Computed values

| Compound | Space group | Theory | Remark | Result |
|---|---|---|---|---|
| Ti2ZrO6 | Cm, no. 8 | r2SCAN meta-GGA | signs depend on the cell's orientation | d11 coefficient -0.7 pC/N; d12 coefficient 1.5 pC/N; d13 coefficient 2.4 pC/N; d15 coefficient 11.4 pC/N; d24 coefficient 58.7 pC/N; d26 coefficient 39.7 pC/N |
| FeGe4P4 | P1, no. 1 | r2SCAN meta-GGA | signs depend on the cell's orientation | d21 coefficient -0.3 pC/N; d22 coefficient 1.1 pC/N; d23 coefficient 0.2 pC/N; d24 coefficient -0.1 pC/N; d25 coefficient 0.6 pC/N; d26 coefficient 0.7 pC/N |
| As2Te2O9 | Cc, no. 9 | r2SCAN meta-GGA | signs depend on the cell's orientation | d31 coefficient -0.1 pC/N; d32 coefficient -6.8 pC/N; d33 coefficient 9.5 pC/N; d35 coefficient -4.7 pC/N |
| cinnabar mercury telluride | - | r2SCAN+rVV10 and r2SCAN | signs depend on the cell's orientation | d11 coefficient 39.0 pC/N; d14 coefficient -81.9 pC/N |
| NbCu3SeS3 | R3m, no. 160 | r2SCAN meta-GGA | signs depend on the cell's orientation | d15 coefficient -2.9 pC/N; d22 coefficient -2.3 pC/N; d31 coefficient -1.4 pC/N; d33 coefficient 2.1 pC/N |
| Zn4P6ON12 | I-43m, no. 217 | r2SCAN meta-GGA | signs depend on the cell's orientation | d14 coefficient 0.9 pC/N |
| Cu4ZnFeGe2S8 | Amm2 | r2SCAN and HSE06 | signs depend on the cell's orientation | d15 coefficient 0.5 pC/N; d24 coefficient -0.5 pC/N; d31 coefficient 0.5 pC/N; d32 coefficient -0.4 pC/N; d33 coefficient 0.0 pC/N |
| RuBiO4 | Pc, no. 7 | r2SCAN and PBEsol+U | signs depend on the cell's orientation | d31 coefficient 19.3 pC/N; d32 coefficient -11.1 pC/N; d33 coefficient 2.2 pC/N; d35 coefficient -31.2 pC/N |
| InScS2 | R3m, no. 160 | r2SCAN meta-GGA | signs depend on the cell's orientation | d15 coefficient 40.1 pC/N; d22 coefficient -7.3 pC/N; d31 coefficient 9.9 pC/N; d33 coefficient 40.0 pC/N |
| lithium hexafluorogermanate (Li2GeF6) | P321, no. 150 | r2SCAN meta-GGA | signs depend on the cell's orientation | d11 coefficient 1.0 pC/N; d14 coefficient -4.0 pC/N |
| BiIrS | P213 | r2SCAN meta-GGA | signs depend on the cell's orientation | d14 coefficient -0.6 pC/N |
| Eu4OCl6 | P6_3mc, no. 186 | r2SCAN+rVV10 and HSE06 | signs depend on the cell's orientation | d15 coefficient 4.2 pC/N; d31 coefficient 2.3 pC/N; d33 coefficient -6.0 pC/N |
| GaInZnTeSe3 | P1, no. 1 | r2SCAN+rVV10 and r2SCAN | signs depend on the cell's orientation | d11 coefficient 1.0 pC/N; d12 coefficient -0.4 pC/N; d13 coefficient -0.2 pC/N; d14 coefficient -3.7 pC/N; d15 coefficient 1.4 pC/N; d16 coefficient 0.1 pC/N |
| BeCdS2 | I-42d, no. 122 | r2SCAN meta-GGA | signs depend on the cell's orientation | d14 coefficient 3.6 pC/N; d36 coefficient 3.8 pC/N |
| WInMg2O6 | P1, no. 1 | r2SCAN+U and HSE06 | signs depend on the cell's orientation | d31 coefficient 0.2 pC/N; d32 coefficient -0.2 pC/N; d33 coefficient -1.3 pC/N; d34 coefficient 0.5 pC/N; d35 coefficient 6.1 pC/N; d36 coefficient -3.8 pC/N |
| ordered GaSb0.5P0.5 | P-4m2, no. 115 | r2SCAN+rVV10 and r2SCAN | signs depend on the cell's orientation | d15 coefficient -4.9 pC/N; d31 coefficient -2.0 pC/N |
| AlGaMgS4 | I-4, no. 82 | r2SCAN meta-GGA | signs depend on the cell's orientation | d14 coefficient -4.9 pC/N; d15 coefficient -1.3 pC/N; d31 coefficient -2.3 pC/N; d36 coefficient -9.1 pC/N |
| SnMg3SrN4 | Cm, no. 8 | r2SCAN meta-GGA | signs depend on the cell's orientation | d11 coefficient 13.0 pC/N; d12 coefficient -0.3 pC/N; d13 coefficient -8.5 pC/N; d15 coefficient -9.0 pC/N; d24 coefficient 1.9 pC/N; d26 coefficient 15.2 pC/N |
| AlZnON | Pmc2_1, no. 26 | r2SCAN meta-GGA | signs depend on the cell's orientation | d15 coefficient -1.8 pC/N; d24 coefficient -6.7 pC/N; d31 coefficient -1.9 pC/N; d32 coefficient -2.8 pC/N; d33 coefficient 6.3 pC/N |
| RhBiTe | P2_13, no. 198 | r2SCAN meta-GGA | signs depend on the cell's orientation | d14 coefficient -5.3 pC/N |
| Ag2GaAlTe4 | I-4 | r2SCAN+rVV10 and r2SCAN | signs depend on the cell's orientation | d14 coefficient 4.6 pC/N; d15 coefficient 0.6 pC/N; d31 coefficient 0.3 pC/N; d36 coefficient -1.0 pC/N |
| BaRuSbO6 | P312 | r2SCAN and HSE06 | signs depend on the cell's orientation | d14 coefficient -3.8 pC/N; d22 coefficient -4.3 pC/N |
| AlAgGeO4 | I-4, no. 82 | r2SCAN meta-GGA | signs depend on the cell's orientation | d14 coefficient -6.9 pC/N; d15 coefficient -4.9 pC/N; d31 coefficient -5.8 pC/N; d36 coefficient -7.1 pC/N |
| SnPF7 | P1, no. 1 | r2SCAN+rVV10 and r2SCAN | signs depend on the cell's orientation | d31 coefficient 0.2 pC/N; d32 coefficient -0.8 pC/N; d33 coefficient 2.0 pC/N; d34 coefficient -3.6 pC/N; d35 coefficient 15.9 pC/N; d36 coefficient -1.7 pC/N |